Calculated properties

- a-SiO2/a-InGaZnO4 interface with a nearby oxygen vacancy, interface 2, depth 2.2 Å into a-InGaZnO4, CN(Ga) = 1, CN(Zn) = 2: TASK (remark: one site in one model; the glass itself may hold the carrier; the defect moves or rebonds away from this site; not converged with the cell's size; an unsure charge correction; a lower structure may be missing; the same calculation in HSE06 missed its lab check) E(+2/0) − EV, with EV of amorphous InGaZnO4 2.05 eV
- a-Al2O3/a-InGaZnO4 interface with a nearby oxygen vacancy, distance to interface 2 = 6.6 Å, in a-InGaZnO4, nearest neighbors 2 × Ga, 1 × In, 1 × Zn: r2SCAN (remark: one site in one model; one charge is only metastable; the glass itself may hold the carrier; includes a wider rearrangement of the stack; not converged with the cell's size; a lower structure may be missing; the same calculation in HSE06 missed its lab check) E(+2/+1) − EV, with EV of amorphous InGaZnO4 1.97 eV, E(+2/0) − EV, with EV of amorphous InGaZnO4 1.68 eV
- a-HfO2/a-InGaZnO4 interface with a nearby oxygen vacancy, 1.0 Å into the a-InGaZnO4 from interface 1: r2SCAN (remark: one site in one model; one charge is only metastable; the glass itself may hold the carrier; the same calculation in HSE06 missed its lab check) E(+1/0) − EV, with EV of amorphous InGaZnO4 1.66 eV